r2SCAN+rVV10 run on α-cristobalite SiO2(101) with a single-silanol density of 4.9 nm⁻², band of the Si-O stretch of OH bonded to Hf and Si (one mode per cell) at the reacting site after the step O-HfCl3* + O → O-HfOCl2* + Cl (earlier: HfCl4 binds at O-H and loses Cl as HCl), 1.6 nm² cell (remark: not checked against measurements; the product may have lower forms) finished: infrared intensity per cell for polarization perpendicular to the surface = 51 km/mol